Calculations on Os on Si's site in β-Si3N4 in P63/m (net spin 1 μB at charge -1 and 0 μB at charge -2, in a metastable form at charge -1) with r2SCAN (remark: one charge is never the lowest (negative U); the spin is unsure) yield a mass-weighted lattice relaxation ΔQ between the -1 and -2 charge states of 2.32 amu^½ Å and a largest shift in atomic position between the relaxed -1 and -2 charge states of 0.15 Å.